With HSE06, we obtain for the FrGaSSe(100) surface [P-1] (11.1 Å film) a mean nearest-neighbour distance of 2.636 Å, a distance between the top and bottom atomic planes of the slab of 10.33 Å and a min. internuclear distance of 2.224 Å.

Calculations on the NiBi₂(110) surface [Pa-3] (6.9 Å film) with HSE06 yield a calculated band gap E_g of 0.00 eV.

With PET-MAD-S 1.6+D3(BJ) (machine-learned potential), we obtain for ordered BaAgAs₀.₅Sb₀.₅ [P-6m2] a wavenumber of the lowest-lying optical phonon at the Brillouin zone centre (negative if imaginary) of 59.27 1/cm.

With PBEsol, we obtain for the (100) surface of anti-B-sesquioxide-type Mg3N2 [C2/m] (15.3 Å film) an E_vac − E_CBM of 3.52 eV.

Calculations on the Hg₃S₂Se(11-20) surface [P3m1] (6.3 Å film) with HSEsol+SOC yield an E_vac − E_CBM of 4.47 eV.

With HSE06, we obtain for Y₂SSe₂ [C2/m] a formation energy from the elements of -2.22 eV atom⁻¹.

Calculations on ordered Ga₀.₅Al₀.₅P₀.₇₅Sb₀.₂₅ [C2] with r2SCAN yield a unit-cell edge length a of 12.57 Å, a b of 5.635 Å and a cell parameter along the c axis of 5.633 Å.

Calculations on Cl replacing S (site 2 of 5) in ordered NbWS₂.₅Se₁.₅ [Pm] (1 in 10) with r²SCAN+rVV10 yield a density of states within about 0.4 eV of the Fermi energy of 0.397 states/eV per atom.

With r2SCAN, we obtain for Ta4AuSiC2 [P-6m2] a unit-cell edge length a of 3.202 Å and a cell parameter along the c axis of 12.86 Å.

With HISS, we obtain for a (010) film of Mg2PtAg3O6 (about 14 Å thick ({11-20} on the underlying hexagonal axes), with Sr for the outermost Mg) a calculated band gap E_g of 0.00 eV.

With HSE06, we obtain for ScNi₂Al [Fm-3m] a density of states within about 0.4 eV of the Fermi energy of 0.449 states/eV per atom.

Calculations on the Cr₂AlC(11-20) surface [R-3m] (7.0 Å film) with PBEsol yield a workfunction of 4.09 eV.

Calculations on Ag₂CuInSe₄ [I-42m] with PET-OMAD-S (machine-learned potential) yield an isotropic shear modulus μ (Hill approximation) of 14.09 GPa, a Young's modulus (Voigt–Reuss–Hill average) of 38.76 GPa, a stiffness matrix element C11 of 98.61 GPa, a stiffness matrix element C12 of 75.88 GPa, a stiffness matrix element C13 of 26.54 GPa and a stiffness matrix element C33 of 57.75 GPa.

With r²SCAN+D3(BJ), we obtain for a 2D form of Hf₂TaS₄Se₂ [C2/m] (4 layers) a cleavage energy E_cl of 0.39 J/m^2.

Calculations on a (001) film of GeO2 (about 10 Å thick, with Se for the outermost O) with r2SCAN yield a workfunction of 4.86 eV.

Calculations on La3RuSn [P21/m] with HSE06 (remark: doubtful: it includes the strain energy of another functional's geometry) yield a formation energy from the elements of -0.57 eV atom⁻¹.

Calculations on W substituting for Se in Rb2SeCl6 [Fm-3m] (1 in 4) with HSE06 yield a calculated HOMO-LUMO energy gap ΔE_HL of 1.587 eV, a M_tot per cell of 2 Bohr magnetons and a max. atomic spin moment m_s of 1.559 Bohr magnetons.

With HISS, we obtain for the V₂Ni₁₃(001) surface [P-1] (12.3 Å film) (remark: doubtful: it includes the strain energy of another functional's geometry) a surface energy γ of 2.42 J/m^2.

With r2SCAN, we obtain for a neutral Ir vacancy defect in IrCu₇ [Fm-3m] (32-atom cell) a density of states within about 0.4 eV of the Fermi energy of 0.456 states/eV per atom.

With PET-OMat-S (machine-learned potential), we obtain for Ge replacing Sb (site 4 of 6) in In₂GaAl₃Sb₆ [Pm] (1 in 24) an energy of substitution of 0.42 eV.

With r2SCAN, we obtain for the Hf₂Pt₃(001) surface [I4/mmm] (14.6 Å film) a mean nearest-neighbour distance of 2.764 Å, a distance between the top and bottom atomic planes of the slab of 13.07 Å and a min. internuclear distance of 2.731 Å.

Calculations on Cl substituting for S (next to 2 As) in As2S5 [Fdd2] (1 in 30) with PBEsol yield a unit-cell edge length a of 10.56 Å, a b of 22.66 Å, a cell parameter along the c axis of 6.559 Å and a relative change in volume per atom of 2.948 %.

With PET-OMat-S (machine-learned potential), we obtain for Ta4Co7IrAl4 [Amm2] (middle pair) a pair binding energy (negative = bound) of -0.074 eV.

With r²SCAN+D3(BJ)+SOC, we obtain for the Y₃Ru₂Au(110) surface [P4/mmm] (12.0 Å film) (remark: doubtful) a density of states within about 0.2 eV of the Fermi energy of 0.596 states/eV per atom.

Calculations on the ordered TiIn₀.₈Al₀.₂(101) surface [P4/mmm] (11.6 Å film) with LDA (remark: doubtful: it includes the strain energy of another functional's geometry) yield a surface energy γ of 1.79 J/m^2.

With optPBE-vdW, we obtain for hexagonal GdPdAl a total magnetic moment per atom of 2.36 μB/atom.

Calculations on ScRu₂Ga₂ [P4/mbm] with PBEsol yield a density of states within about 0.4 eV of the Fermi energy of 0.409 states/eV per atom.

With WC, we obtain for Fe₃As [Pm-3m] a density of states within about 0.2 eV of the Fermi energy of 1.453 states/eV per atom, a mean Fermi speed of 2.070 10⁵ m/s, a spin polarisation near the Fermi level of -25.96 % and a max. atomic spin moment m_s of 2.112 Bohr magnetons.

With optB86b-vdW, we obtain for the BaCaSb(101) surface [P4/nmm] (12.9 Å film) a workfunction of 3.32 eV.

With HSE06, we obtain for neutral antisite Zn on the Pt sublattice (4-fold site) in Pt₇ZnSi₂ [I4/mmm] (30-atom cell) a density of states within about 0.4 eV of the Fermi energy of 0.312 states/eV per atom.

Calculations on CaFeIrP₂ [I-4m2] with PBEsol+DMFT yield a max. long-lived d moment (PM state) of 0.264 Bohr magnetons, a maximum short-time (τ = 0) d-shell moment of 1.670 Bohr magnetons and a QP mass enhancement of 1.209.

With r²SCAN-L, we obtain for Ru replacing Mo in MoO₃-II [P2₁/m] (1 in 8) (remark: doubtful: it includes the strain energy of another functional's geometry) an energy of substitution of 5.33 eV.